DFT results

Within PBEsol+DMFT, monoclinic Co7Ni3 in #12 is found to have a highest long-lived on-site d-electron moment in the paramagnetic (PM) phase of 0.984 μ_B, a max. instantaneous d moment of 1.670 μ_B and a mass enhancement m*/m of 2.567. WTi2S4Se2 in P-6m2 was studied in r2SCAN+D3(BJ), where its mean atomic volume equals 20.0 A^3/atom. Within DFT-PBEsol, La4PdPt3Si4 in P1 (P1 order) is found to have a mean atomic volume of 21.6 A^3/atom. Within rev-vdW-DF2, α-PbO in #129 is found to have an elastic stiffness constant C11 of 64.92 GPa, an elastic stiffness constant C12 of 64.94 GPa, an elastic stiffness constant C13 of 15.48 GPa, an elastic stiffness constant C33 of 19.16 GPa and an elastic stiffness constant C44 of 16.73 GPa. orthorhombic Sc2PSe in #59 (lattice parameters set to Sc2AsSe values) was studied in DFT-PBEsol, where its computed band gap E_g equals 0.00 eV. Within hybrid DFT (HSE06), monoclinic FeTlSe2 in #12 (uniaxial strain ∥ [010]: -3%) (remark: not the ground state; doubtful) is found to have an E_strain of 5.806 meV atom⁻¹ and a uniaxial stress (tension positive) of -2.361 GPa. rhombohedral Li4BaSb2 in #166 (under +6.75% shear between [0001] and [11-20]) was studied in DFT-PBEsol, where its median optical transition energy equals 2.966 eV, its E_strain equals 6.219 meV atom⁻¹ and its τ_shear equals 1.214 GPa. Within HSE06+D3(BJ), monoclinic C6H6N2OSe2 in #4 is found to have a computed direct band gap of 1.988 eV. triclinic PdS2Br6 in #2 (at 8 gigapascals) was studied in optB88-vdW (remark: doubtful: the gap is so narrow that the bands may be inverted), where its directionally averaged hole effective mass (harmonic mean) equals 0.523 m₀. Within PET-OMat-S (machine-learned potential), tetragonal Cr3HfN2 in #99 is found to have a mean atomic volume of 11.0 A^3/atom. tetragonal Ag3Ni12Mn in #123 was studied in PET-OMat-S (machine-learned potential), where its frequency of the lowest Γ-point optical mode (negative values denote imaginary frequencies) equals 70.34 1/cm. Within DFT (r2SCAN), tetragonal Pt3RuY2Si4 in #115 is found to have a DOS near E_F (about ±0.2 eV) of 0.285 states/eV per atom, an isotropic shear modulus μ (Hill approximation) of 78.55 GPa, an isotropic Young's modulus in the Voigt–Reuss–Hill (VRH) scheme of 204.9 GPa, an elastic stiffness constant C11 of 279.6 GPa, an elastic stiffness constant C12 of 112.3 GPa and an elastic stiffness constant C13 of 131.7 GPa.